Computed values

[PBEsol on r²SCAN geometries] CuAl2 (I4/mcm), Ca migration by the vacancy mechanism, on Al's site, paired with a vacancy of Al (remark: not checked against measurements; an upper bound; activation energies built on it missed their lab check): migration barrier (within the (110) plane) = 1.95 eV, upper bound on the migration barrier (in all three dimensions) = 2.38 eV, top of the highest hop in which the guest moves (above the lowest guest-vacancy pair) = 1.43 eV